We ran r2SCANh on Ba₃Er₄O₉ [R32] (remark: without LO-TO splitting) and found that its highest zone-center phonon is 694 cm⁻¹.
When CdSb2 [I4122] is calculated with r2SCAN+rVV10, the lattice thermal conductivity along a at 300 K by the Boltzmann equation in r2SCAN is 1.34 W/(m K), the lattice thermal conductivity along b at 300 K by the Boltzmann equation in r2SCAN is 1.34 W/(m K), the lattice thermal conductivity along c at 300 K by the Boltzmann equation in r2SCAN is 2.53 W/(m K), the free path beyond which half of the heat is carried at 300 K by the Boltzmann equation in r2SCAN is 41.3 nm, the mean lattice thermal conductivity with one isotope of each element at 300 K by the Boltzmann equation in r2SCAN is 1.74 W/(m K) and the share of the heat-carrying phonons' scattering that is by four-phonon collisions at 300 K by the Boltzmann equation in r2SCAN is 14.6 %.
We ran HSE06 with spin-orbit coupling on HfSe₅ [Cmcm] and found that its band gap by HSE06 with spin-orbit coupling is 0.11 eV and its topological band gap by HSE06 is 0.00 eV.
When CdAl₁₂O₁₉ [P6₃/mmc] is calculated with r2SCAN+rVV10, the magnetic moment is 0.00 μB per atom.
When Mg3Nb2O8 [C2/m] is calculated with r2SCAN+rVV10, the volume is 12.2 Å³ per atom.
When rock-salt scandium monoarsenide [Fm3̄m] is calculated with G0W0 from HSE06 with spin-orbit coupling, the inversion energy by G0W0 (negative if inverted) is 0.69 eV and the margin of the class by G0W0 is 0.69 eV.
When a (110)-oriented B2 PdBe surface [Pm3̄m] is calculated with DFT (r2SCAN), the surface energy is 1.79 J/m².
When SrCu₂SiSe₄ [I222] is calculated with hybrid DFT (HSE06), the magnetic moment is 0.00 μB per atom.